DFT results

Formula	Symmetry	System	Functional	Result
aluminum antimonide	#123	fixed SnSb cell	GGA-PBEsol	density of states within about 0.2 eV of the Fermi level 0.514 states/eV per atom
SnPbSTe	#160	-	MACE-MPA-0 (machine-learned potential)	lowest optical phonon at the zone centre (negative if imaginary) 42.91 cm⁻¹
TiIrO<sub>4</sub>	#65	ε_[001] = +2%, uniaxial	GGA-PBEsol	calculated band gap 0.00 eV
TaSi4CGe4	Cm	-	GGA-PBEsol	density 5.232 g/cm³; mean distance to the nearest neighbour 2.202 Å; lattice constant a 12.68 Å; lattice constant b 3.522 Å; lattice constant c 9.658 Å; β of the conventional cell 118.7 °